At the TASK level, substitutional N on an O site near the amorphous Al2O3/amorphous InGaZn4O7 interface (layer: amorphous Al2O3, distance from interface 1: 0.0 Å, bonded atoms: 2 Al + 2 Zn) (remark: one site in one model; shallow levels aren't counted; includes a wider rearrangement of the stack) shows a stable charge with the Fermi level at the VBM of amorphous InGaZn4O7 of 2 e and a stable charge with the Fermi level at the CBM of amorphous InGaZn4O7 of -1 e.